DFT results

At the r²SCAN level, silicon-site boron adjacent to silicon-site aluminum in 3C-SiC (3C, q = 0, Cs symmetry) shows a mean distance from B to 3 C neighbours (for the defect's B) of 1.652 Å and a net spin moment of 0 μB.